Calculated properties

Calculations on C on N's site next to O on N's site in wurtzite AlN (space group P63mc) (charge -1, spin 1/2, about Cs symmetry, nucleus: N with 4 Al at 1.86 to 1.91 Å, 1.9 Å from the atom with the most spin, mean of 2 alike) with PBEsol on HSE06 geometries (remark: this charge is never the stable one) yield an a_iso(¹⁴N) of 27.6 MHz, a dipolar hyperfine coupling T of ¹⁴N (A∥ = A_iso + 2T) of 1.46 MHz, a ¹⁴N nuclear quadrupole coupling constant of 0.36 MHz and a Voronoi spin population of the atom of 0.046 electrons.

Calculations on the reaction CH2CH(CH3)2* → H* + CH2C(CH3)2(g) (β-hydride elimination; the group's β H atom goes to the Ge atom that bore the alkyl) at the two atoms of one dimer (Ge-CH2CH(CH3)2 and Ge-H) on otherwise H-terminated Ge(001)-(2×1) (2.56 nm² cell) with transition-state theory on HSE06-D3(BJ)//r2SCAN+rVV10 with a CCSD(T) cluster correction (remark: not checked against measurements) yield a log10(k/s⁻¹) at 300 °C of -14.8, a log10(k/s⁻¹) at 400 °C of -10.5 and a log10(k/s⁻¹) at 500 °C of -7.3.

Calculations on the reaction chd* → cyclo[CH2CHCHCHCHCH]* + H* on Rh(111) precovered with 2.5 Me-amd per nm² (1.57 nm² cell, Me-amd: N,N'-dimethylacetamidinate, chd: 1,3-cyclohexadiene) with optB88-vdW//rev-vdW-DF2 (remark: the same calculation in rev-vdW-DF2 missed its lab check on clean surfaces' barriers) yield a forward activation barrier from the adsorbed reactant of 0.44 eV.

Calculations on an α-In2Se3-type monolayer of Al2Se2Te (Se-Al-Te-Al-Se from the bottom) (relaxed from a polar start, fourfold metal below and sixfold above) with PBEsol with spin-orbit coupling (remark: not checked against measurements; another form is lower than the polar one) yield an absolute Γ-point VBM position (referenced to the vacuum above) of -5.168 eV and a M-valley conduction band edge E_c relative to the vacuum level on the upper side of -4.964 eV.